Simulation summary

tetragonal Mg1 Na2 Se4 Sn1(100) surface (space group I-4, #82), 6.9 Å thick by HISS (remark: doubtful: it includes the strain energy of another functional's geometry) -> surface energy σ 0.34 J m-2
BeZnSeTe (space group Pmm2) by DFT-HSE06 -> a 3.971 Å, b-axis length 4.006 Å, c-axis lattice parameter 5.707 Å
Y2InAlN4 (space group Pm), neutral N vacancy (site 4 of 4), 32-atom cell, from the pure elements by DFT-PBEsol -> E_f 2.13 eV
orthorhombic Mg2 Rh1(001) surface (space group Cmcm, #63), 13.4 Å thick by HISS -> calculated energy gap 0.00 eV
In2Te, (100) film, about 9 Å thick by DFT-r2SCAN -> average DOS within approximately ±0.2 eV of the Fermi level 0.300 states/eV per atom
orthorhombic Ti3Sn(010) surface, 10.4 Å thick by DFT-r2SCAN -> electron work function 4.03 eV
monoclinic Ag3 C6 K1 Rb2 (space group C2/m, #12) by DFT-PBEsol -> ΔEf 0.44 eV per atom
tetragonal B2 Fe5 Si1 (space group I4/mcm, #140), Fe-site Co (3-fold site), 1 in every 20 substituted by DFT-r2SCAN -> energy of substitution 0.11 eV
trigonal Ba1 Co1 O6 Os1(11-20) surface (space group P312, #149), 5.1 Å thick by DFT-r2SCAN -> ionization potential (IP) 6.10 eV
orthorhombic Pb3 S1 Se3 Zn1 (space group Amm2, #38) by DFT-HSE06 -> ΔEf -0.57 eV per atom
rhombohedral Al1 Ru4 Ta2 Ti1(11-20) surface (space group R-3m, #166), 4.3 Å thick by WC -> calculated energy gap 0.00 eV
cubic copper(I) tetracyanoborate (space group P-43m, #215), Cu-site vanadium, 1 in every 4 substituted by DFT-PBEsol -> cell spin magnetic moment 4 μ_B
orthorhombic lanthanum aluminate (space group Imma, #74), Al-site Ge, 25% Ge substitution by PBE0 (remark: doubtful) -> cell spin magnetic moment 0.222 μ_B, highest spin moment of any atom 0.026 μ_B
cubic Cs2 F6 Ru1 Tl1 (space group Fm-3m, #225) by DFT-HSE06 -> magnetization M 0.10 μB per atom
monoclinic O4 Ta1 Ti1(001) surface (space group P2/c, #13), 7.5 Å thick by DFT-PBEsol -> electron work function 3.87 eV
tetragonal Au1 Ga1 Se2 (space group P42/m, #84) by HSEsol -> calculated minimum direct band gap 3.759 eV
Ba2SrZn (space group P4mm), (110) surface, 8.5 Å film by DFT-r2SCAN -> surface energy σ 0.38 J m-2
trigonal In3 S1 Se2 (space group P3m1, #156), Se-site P (site 1 of 4), 1 in every 12 substituted by r²SCAN+D3(BJ) -> a 3.991 Å, c-axis lattice parameter 24.57 Å, mean dopant-site bond length (CN = 3) 2.494 Å, atomic volume change ΔΩ/Ω0 -0.645 %
triclinic Al1 Ga3 In1 Sb5 (space group P1, #1), neutral missing Sb atom (next to 1 Al and 3 Ga), cell size N_atoms = 30 by DFT-r2SCAN -> calculated energy gap between occupied and unoccupied states 0.000 eV
cubic Au1 Sn1(110) surface (space group Pm-3m, #221), 9.9 Å thick by DFT-r2SCAN -> mean nearest-neighbor separation 2.956 Å, slab thickness between the outermost nuclei 7.442 Å, shortest nearest-neighbor distance 2.926 Å
rhombohedral Cu1 Hf1 N1 S1(11-20) surface (space group R-3m, #166), 9.0 Å thick by DFT-PBEsol -> ionization potential (IP) 5.01 eV
tetragonal ordered Ta0.625Nb0.375C (space group P4/mmm, #123), Ta-site Pb (site 2 of 2), 1 in every 10 substituted by DFT-HSE06 -> average DOS within approximately ±0.4 eV of the Fermi level 0.276 states/eV per atom
SrCaPI (space group R3m), Br substituting for I, 14.3% Br by DD-RSH-CAM -> calculated largest energy gap near the Fermi level 2.756 eV, calculated energy gap between occupied and unoccupied states 2.756 eV
cubic Au1 Zn2 Zr1 (space group Fm-3m, #225) by r²SCAN+SOC -> ΔEf -0.34 eV per atom